| crystal | symmetry | system | method | remark | result |
|---|---|---|---|---|---|
| AlCa2Cu4Zn3 | P-4m2, #115 | - | HSE06 hybrid DFT | doubtful: the cells may differ in a second way, such as a distortion that only some of them made, so their differences needn't come from the stated change | density of states N(E) averaged over approximately EF ± 0.4 eV 0.358 states/eV per atom |
| BaLi2Mg2Si2 | R-3m, #166 | Cd incorporated on the Li sublattice (CdLi), 1 out of 14 | HSE06 hybrid DFT | - | density of states N(E) averaged over approximately EF ± 0.4 eV 0.117 states/eV per atom |
| Ag3Al4 | R3 | neutral Ag-on-Al antisite (site 1 of 2), 28-atom cell | r2SCAN meta-GGA | - | density of states N(E) averaged over approximately EF ± 0.4 eV 0.315 states/eV per atom |
| C7Hf5Ti2 | C2/m, #12 | P incorporated on the C sublattice (PC) (site 2 of 4), 1 out of 21 | SG4 | - | density of states N(E) averaged over approximately EF ± 0.4 eV 0.153 states/eV per atom |
| L12 Ni3Pt | - | Bi incorporated on the Ni sublattice (BiNi), 1 out of 24 | DFT (PBEsol) | - | density of states N(E) averaged over approximately EF ± 0.4 eV 1.517 states/eV per atom; spin polarization near the Fermi level -46.92 %; maximum site-projected spin moment 0.704 μB |
| Ta2NbN3 | P63/mmc | neutral O interstitial, 48-atom cell | HSE06 hybrid DFT | - | density of states N(E) averaged over approximately EF ± 0.4 eV 0.205 states/eV per atom |
| Al5HfIr | P4/mmm, #123 | - | r2SCAN+rVV10 | - | density of states N(E) averaged over approximately EF ± 0.4 eV 0.311 states/eV per atom |
| Al13Mn4Si4 | I-4m2, #119 | Cu incorporated on the Mn sublattice (CuMn), 1 out of 8 | HSE03 | - | density of states N(E) averaged over approximately EF ± 0.4 eV 0.335 states/eV per atom; spin polarization near the Fermi level 7.41 %; net spin magnetic moment per cell 18.15 μB; maximum site-projected spin moment 3.109 μB |